Computed values

DFT-PBEsol predicts that Ta3WSe6Te2 (space group P3m1) (remark: doubtful) has a density of electronic states g(E) within roughly 0.4 eV on either side of the Fermi level of 0.571 states/eV per atom.
DFT-HSE06 gives InGaO3 (space group R3c) a calculated direct band gap of 3.459 eV. Measurements on InGaO3 (β-Ga2O3 type, C2/m) find a band gap of 3.3 eV (approximate).
DFT-PBE gives KSrI3 (space group P4/mbm) a cell volume per atom of 49.8 Å^3/atom.
DFT-PBEsol predicts that ordered Pt3Sb0.5As0.5 (space group I4mm) (remark: doubtful) has a density of electronic states g(E) within roughly 0.2 eV on either side of the Fermi level of 0.370 states/eV per atom.
DFT-HSE06 predicts that YF3 (space group P-3m1) has a calculated energy gap of 9.94 eV.
DFT-PBE gives PtSi3P2 (space group P1) a cell volume per atom of 17.4 Å^3/atom.
BLYP+D3(BJ) gives GaAl2InO6 (space group R3) (+1% biaxial strain parallel to (0001)) a conduction-band effective mass of 0.30 mₑ.
DFT-PBEsol predicts that perovskite LuLaO3 has a conduction-band effective mass of 1.88 mₑ.
PBE+U gives V2Ag3SbO6 (space group C2/m) a ΔH_f of -1.51 eV atom⁻¹.
DFT-PBE predicts that Bi3GaSc2 (space group P-6m2) (-2.25% biaxial strain parallel to (11-20)) has a lattice strain Δd/d_0 of the (11-20) planes of 3.759 %.
PBEsol+D3(BJ)-ATM gives ZnTlMg2 (space group F-43m) a ΔH_f of 0.08 eV atom⁻¹.
SevenNet-l3i5 (machine-learned potential) predicts that Ru4Cu3BaO12 (space group Im-3) (remark: without LO-TO splitting) has an ω_max(Γ) of 509 1/cm.